DFT results

Task: estimate the DFT (PBEsol) result for the band of the torsion of OH bonded to Si (mixed with the bend of OH bonded to Si; the higher in wavenumber of 2 such; one mode per cell) at the reacting site after the step Hf-O-H* + SiH(NMe2)3 → Hf-O-SiH(NMe2)2* + HNMe2 (earlier: HfCl4 binds at O-H and loses Cl as HCl, then H2O replaces the grafted group's Cl with OH, releasing HCl (three times)) on SiO2(101) (α-cristobalite, 4.9 single silanols/nm²) (simulation cell of 1.6 nm²) (remark: such values missed their lab check in r2SCAN+rVV10; the product may have lower forms).
Answer: harmonic vibrational wavenumber ν̃ 920 cm-1

Task: estimate the PBEsol ΔSCF on r²SCAN+rVV10 geometries result for a C atom (bonded to 3 H and Si; one of 3 alike) of intact adsorbed SiMe3(NMe2) on a-Ta2O5 with OH coverage of 4.7 nm⁻² (adsorbate coverage of 0.79 per nm²) (remark: its lab check passed, but had no case like this; one small patch, and a learned potential made the glass; the surface is metastable, as it has a lower form; at best metastable, as a reacted form is lower).
Answer: C 1s BE (vs. E_vac of the adsorbate-free surface, one-point calibration to experiment) 288.74 eV

Task: estimate the r²SCAN on r²SCAN+rVV10 geometries result for an I atom (bonded to Ti, and to 3 Ir of the surface; one of 2 alike) of intact adsorbed TiI4 on Ir(111)-(2×2) with 0.25 ML of O in fcc sites (adsorbate coverage of 0.98 per nm²) (remark: at best metastable, as a reacted form is lower; a bond of the surface opens).
Answer: I Bader charge (ground state) -0.03 e, QTAIM charge of I in the presence of the core hole, including the hole's charge 0.14 e and increase in the adsorbate's Bader electron population with the core hole (an overestimate of the charge transfer) 0.88

Task: estimate the DFT (r2SCAN) result for aluminum on the silicon site in niobium disilicide [P6222].
Answer: Bader charge on Al 1.25 e, magnetic moment on the Al atom 0 μ_B, relaxation volume 2.9 Å³, closest Al-Si contact 2.57 Å and closest Al-Nb contact 2.67 Å

Task: estimate the DD-RSH-CAM result for iridium on the lead site in tetragonal lead titanate.
Answer: Ir–O nearest-neighbour bond length for charge +2 1.87 Å, off-center displacement of Ir (charge state +2) 1.25 Å, Ir–O nearest-neighbour bond length for charge +1 1.95 Å, off-center displacement of Ir (charge state +1) 1.20 Å, Ir–O nearest-neighbour bond length for charge 0 1.95 Å and off-center displacement of Ir (charge state 0) 1.40 Å

Task: estimate the rev-vdW-DF2 with spin-orbit coupling result for a bilayer of H-WSTe (Te-W-S from the bottom) on H-WSTe (S-W-Te from the bottom) in AbA BcB stacking (sites labeled bottom to top, uppercase for anions and lowercase for cations) (remark: not checked against measurements).
Answer: VB edge position at Γ relative to E_vac on the upper side -5.888 eV, projected weight of the highest-energy valence band state on layer 1 from the bottom 44 %, projected weight of the highest-energy valence band state on layer 2 from the bottom 56 %, conduction band edge at a fraction 0.59 of the path from Γ to K with respect to the vacuum level above the slab -4.908 eV, layer 1 contribution to the CBM (layers counted from the bottom) 59 % and layer 2 contribution to the CBM (layers counted from the bottom) 41 %

Q: What does ωB97M-V/SMD//B3LYP-D4 give for HF2⁻-mediated Ga–O bond cleavage in the Ga(OH)2(H2O)-OSi(OH)3 cluster model of gallium silicate in aqueous solution (extra explicit waters: 3, etchant: 1 M, path: new group binds to the metal first) (remark: this method missed its lab check; the metal has fewer neighbors than in many solids, so may react far more easily than its film; the metal may hold too few waters; ωB97M-V's barriers on metals are below measured ones; forms with a further bridge, which can be much lower, were left out)?
A: The gas-phase electronic component of the free-energy barrier at 25 °C is 95.2 kJ/mol, the ΔΔG‡_solv (continuum model, 25 °C) is -60.9 kJ/mol, the ZPE correction to the activation free energy at 25 °C is -1.2 kJ/mol, the thermal enthalpy term ΔH‡_therm of the Gibbs energy of activation at 25 °C is -1.0 kJ/mol and the −TΔS‡ at 25 °C is 1.9 kJ/mol.

Q: What does optB88-vdW//rev-vdW-DF2 give for the reaction NiCp(NO)* → Ni(Cp)* + NO* on Al/Ni-terminated NiAl(110) precovered with 3.0 (Cp) per nm² (A = 1.64 nm²) (remark: the same calculation in rev-vdW-DF2 missed its lab check on clean surfaces' barriers; any barrier to entering the layer is left out)?
A: The transition-state energy referenced to the vapour-phase reactant is -1.06 eV.

Q: What does TASK give for C in place of O near the interface of amorphous SiO2 atop amorphous InGaZnO4 in model 2 (distance from interface 2 into the amorphous InGaZnO4: 3.4 Å) (remark: one site in one model; includes a wider rearrangement of the stack; an unsure charge correction; its depth differs with its charge; the same calculation in HSE06 missed its lab check)?
A: The +6/+4 CTL referenced to the VBM of amorphous InGaZnO4 is 1.38 eV.

Task: estimate the DFT (r2SCAN) result for the Mn-Ti pair (Mn on Al's site and Ti on Al's site) in Al [Fm-3m] (108-site supercell, 2.89 Å apart, on lattice sites 2.82 Å apart, sharing 4 host neighbours, antiparallel moments) (remark: this method missed its lab check on indium's pairs in Cu and Ag).
Answer: E_bind (> 0 attractive, < 0 repulsive) -0.098 eV

Task: estimate the PBEsol ΔSCF on r²SCAN+rVV10 geometries result for a C atom (in CH2O; bonded to H and O, and to 3 Ta of the surface) of reacted HCOOH (split into CH2O (on Ta) and O (on Ta)) on bare θ-TaN(0001), ending in Ta (adsorbate coverage of 1.12 per nm²) (remark: its lab check passed, but had no case like this; the surface is metastable, as it has a lower form; other products may be lower).
Answer: C 1s binding energy (referenced to the Fermi level, calibrated to one measured line) 284.66 eV

Task: estimate the DFT (r2SCAN) result for an In atom (bonded to 6 O; 3.25 Å from the defect) at an O vacancy holding one H (charge +1; as H on metal; the missing O was bonded to 4 In; nearest metals In at 2.0 Å, In at 2.4 Å, In at 2.5 Å, In at 2.7 Å and Zn at 3.1 Å) in amorphous indium-zinc oxide (5:1 In:Zn) (remark: such values missed their lab check, which had only other elements; a learned potential made the glass).
Answer: nuclear quadrupole interaction constant C_Q(¹¹⁵In) -64 MHz and electric field gradient asymmetry parameter 0.76

Q: What does DFT (r2SCAN) give for iridium on the titanium site in AlTi2C [P63/mmc]?
A: The Bader charge on Ir is -1.39 e, the magnetic moment on the Ir atom is 0 μ_B, the relaxation volume is -7.2 Å³, the closest Ir-C contact is 2.17 Å and the closest Ir-Al contact is 2.75 Å.

Q: What does DFT (r2SCAN) give for amorphous indium-zinc oxide (2:1 In:Zn) (defects: none) (remark: such values missed their lab check; a learned potential made the glass)?
A: The highest average absolute ⁶⁷Zn quadrupole coupling constant C_Q of 8 quenched models is 23.0 MHz and the 1σ scatter of the mean absolute C_Q = e²qQ/h of ⁶⁷Zn over 8 quenched samples is 1.3 MHz.

Task: estimate the DFT (r2SCAN) result for an O atom (bonded to 1 In and 2 Ga; 2.16 Å from the defect) at interstitial H (charge +1; as a hydroxyl; nearest metals Ga at 2.3 Å, In at 2.6 Å, Ga at 2.7 Å, In at 2.9 Å and In at 2.9 Å) in amorphous In-Ga oxide (In:Ga = 1:5) (remark: not checked against measurements; a learned potential made the glass; without the cell's charged background, about 0.2 eV higher per unit of positive charge; with the core hole its sign may differ).
Answer: initial-state O 1s core-level shift (CLS) from the mean O binding energy in the defect-free film 0.35 eV and initial-state chemical shift of the O 1s XPS binding energy from the same atom's defect-free value 0.20 eV

Task: estimate the hybrid DFT (HSE06) result for a germanium vacancy (V_Ge) in the vicinity of the Ge(001)-GeO2 interface (0.9 Å into the Ge from interface 1, at a site bonded to 2 Ge + 2 O) (remark: one site in one model; the carrier is trapped on other atoms nearby; this method missed its lab check).
Answer: A_iso(73Ge) of the atom with the highest spin population, q = -1 -204.0 MHz

Task: estimate the BEEF-vdW on rev-vdW-DF2 geometries result for an ordered monolayer of the alcohol C4H10O (R-OH → RO* + ½ H2, R = butyl) on pristine (111) facet of Pt (3.75 molecules/nm², 1 per cell) (remark: this kind of calculation missed its lab check; such changes were mostly too negative).
Answer: WF shift vs. uncoated substrate -0.83 eV

Task: estimate the hybrid DFT (HSE06) result for carbon on the silicon site complexed with titanium on the silicon site in beta-silicon nitride [P63/m] (charge-state-specific ground-state geometry) (remark: the supercell may bias an open shell's anisotropy; its two charges lie on unlike sites or axes; not checked against measurements).
Answer: (+1/0) charge transition level above the VBM at -1.5% hydrostatic volume change 0.580 eV, (+1/0) charge transition level above the VBM at +1.5% hydrostatic volume change 0.905 eV, CTL (+1/0) referenced to the valence band edge, -2% in-plane biaxial strain on (001) 0.186 eV, CTL (+1/0) referenced to the valence band edge, +2% in-plane biaxial strain on (001) 1.378 eV, defect level E(+1/0) − E_v in the most stable orientation, uniaxially stressed along [100] to -1% strain 0.738 eV and defect level E(+1/0) − E_v in the most stable orientation, uniaxially stressed along [100] to +1% strain 0.857 eV

Q: What does DFT (r2SCAN) give for fluorine on the oxygen site complexed with titanium on the zirconium site in monoclinic zirconia [P21/c] (charge-state-specific ground-state geometry) (remark: the supercell may bias an open shell's anisotropy; not checked against measurements)?
A: The rate of change of the formation energy with equibiaxial tensile strain in (001), charge -1, Fermi level at the top of the valence band is -32 meV/% and the strain sensitivity of the charged-state formation energy at the VBM, q = -1, uniaxial tensile stress along [100], signed per unit tensile strain is -49 meV/%.

Q: What does HSE06 ΔSCF on r²SCAN+rVV10 geometries give for a Si atom (bonded to 3 H and Si; one of 2 alike) of intact adsorbed Si2H6 on am-HfO2 with a surface F concentration of 6.7 at./nm² (adsorbate coverage of 0.84 per nm²) (remark: not checked against measurements; one small patch, and a learned potential made the glass; the surface is metastable, as it has a lower form)?
A: The Si 2p3/2 BE shift (reference: Si attached to Si and 3 H in Si2H6 vapor) is 0.14 eV.

Task: estimate the ωB97X-D3(BJ) result for the gas-phase protolysis SiHF2N(CH3)2 + HF → SiF3N(CH3)2 + H2.
Answer: change in entropy from reactants to products at 298 K and 1 bar -34.6 J/(mol K) and ΔZPE of reaction -12.5 kJ/mol

Q: What does PBE0-D3(BJ)//ωB97X-D3(BJ) give for the gas-phase protolysis Pt(CH3)2(cod) + CH3CH(CH3)OH → Pt(CH3CH(CH3)O)(CH3)(cod) + CH4 (cod: 1,5-cyclooctadiene) (remark: the same calculation in ωB97M-V missed its lab check on activation energies)?
A: The enthalpy of activation at 298 K (singlet pathway, from separated reactants) is 112.4 kJ/mol.

Task: estimate the r²SCAN+rVV10//rev-vdW-DF2 result for the reaction Ru(tmm)(CO)2* → Ru(CO)2* + tmm* on Al/Ru-terminated RuAl(110) (tmm: trimethylenemethane) (remark: this method puts whole depositions too far uphill; the slab's lower magnetic state isn't used).
Answer: ΔE_r (each adsorbed species calculated separately) 0.11 eV

Q: What does r²SCAN+rVV10 give for tricarbonyl(1,3-cyclohexadiene)ruthenium adsorbed on bare Cu(111) (molecularly adsorbed at 1.14 per nm²) (remark: partly dissociated, with a bond stretched by over 18%; at best metastable, as a reacted form is lower in r2SCAN+rVV10)?
A: The net charge of the adsorbed species by Bader partitioning is -0.39 e and the work function change upon adsorption is -0.70 eV.

Q: What does hybrid DFT (HSE06) give for an O vacancy with added H and F near the interface of SiO2 on the polar faces of 4H-SiC (0.9 Å into the amorphous SiO2 from interface 1, the Si face, (0001), of 4H-SiC against SiO2) (remark: one site in one model; a metastable level; this method missed its lab check)?
A: The (+2/+1) charge transition level above the VBM of 4H-SiC is 2.30 eV.

Q: What does LAK on r²SCAN geometries give for an H atom (of a hydroxyl; nearest O at 0.971 and 2.19 Å; its O has Ga at 1.94 Å (which has 3 O), Zn at 2.10 Å (4 O), Zn at 2.12 Å (4 O)) at interstitial H (charge -1; as a hydroxyl; nearest metals Ga at 2.4 Å, Zn at 2.5 Å, Ga at 2.7 Å, Zn at 2.8 Å and Ga at 2.9 Å) in amorphous gallium-zinc oxide (2:1 Ga:Zn) (remark: such values missed their lab check, which had only other elements; a learned potential made the glass; metals trap two of the electrons; includes a lasting rearrangement of the glass)?
A: The electric quadrupole coupling constant C_Q of the ²H nucleus is 0.285 MHz and the electric field gradient asymmetry parameter is 0.06.

Task: estimate the HSE06 on r²SCAN geometries result for an O atom (bonded to 2 In and 2 Zn; 2.23 Å from the defect) at an O vacancy (charge +2; the missing O was bonded to 5 Zn; nearest metals Zn at 2.0 Å, Zn at 2.1 Å, Zn at 2.1 Å, Zn at 2.5 Å and Zn at 2.5 Å) in amorphous indium-zinc oxide (1:2 In:Zn) (remark: such values missed their lab check; a learned potential made the glass; includes a lasting rearrangement of the glass).
Answer: nuclear quadrupole coupling constant C_Q of ¹⁷O 2.69 MHz

Task: estimate the DD-PBE0 on r²SCAN geometries result for an additional indium atom in the amorphous La2O3 matrix (averaged over the lowest-energy site in each cell) (remark: not checked against measurements; a learned potential made the glass; charge or spin leaves the guest in some cells; this method may prefer other sites).
Answer: charge-state transition level (0/+) referenced to the VBM 4.01 eV

Task: estimate the RPBE//rev-vdW-DF2 result for CH3CH(CH3)NCH adsorbed on Ni/Si-terminated NiSi(010) (axes b < a < c) (remark: the same calculation in rev-vdW-DF2 missed its lab check).
Answer: ΔE_form with CH4, NH3 and H2 gases as the energy reference 3.90 eV

Task: estimate the RPBE//rev-vdW-DF2 result for the reaction Rh(Me-amd)(CO)2* → Rh(CH3NC(CH3)NCH2)(CO)2* + H* on Rh(111) precovered with 23.5 B per nm² (1.57 nm² cell, Me-amd: N,N'-dimethylacetamidinate) (remark: this method puts whole depositions too far uphill; the surface itself rearranges; an adsorbed state may be short-lived; the layer rearranges into a lower form than its reference; the layer has a lower arrangement that the search missed; the search may have missed a lower arrangement of the layer).
Answer: ΔE_r (each adsorbed species calculated separately) -2.01 eV

Task: estimate the DFT (r2SCAN) result for an In atom (neighbours O at 2.12, 2.13, 2.20, 2.29, 2.31 and 2.46 Å; nearest metal Ga at 3.15 Å; 2.14 Å from the defect) at an O vacancy (charge +1; the missing O was bonded to 2 In and 1 Ga; nearest metals Ga at 1.8 Å, In at 2.1 Å, In at 2.3 Å, In at 3.2 Å and Ga at 3.3 Å) in amorphous indium-gallium oxide (2:1 In:Ga) (remark: not checked against measurements; a learned potential made the glass; the structure isn't a minimum in HSE06; it may ionize in a larger cell; this method's Ga and In couplings were 30 to 70% too small in two measured radicals; the isotropic part lacks core polarization; this form is never the stable one in HSE06).
Answer: ¹¹⁵In Fermi contact hyperfine coupling 713 MHz, ¹¹⁵In HFCC (smallest-magnitude principal component) 695 MHz, A_mid(¹¹⁵In) (hyperfine principal value of intermediate magnitude) 695 MHz and principal ¹¹⁵In hyperfine coupling constant of greatest magnitude 750 MHz

Q: What does ωB97M-V/SMD//B3LYP-D4 give for the first transition state in the aqueous cleavage of the Si-N bond of Si(NH2)2(OH)-NHSiH3 (a cluster model of silicon nitride) by water (no further explicit waters, etchant at 1 mol/L, associative path; at this point: Si-O forms and H transfer)?
A: The Wiberg bond index of the Si–N bond to the leaving group is 0.77, the intrinsic atomic orbital (IAO) charge on the Si center is 1.80 e, the IAO-derived partial atomic charge on the N being displaced is -1.21 e and the Wiberg bond order (WBO) of the forming silicon–oxygen bond is 0.15.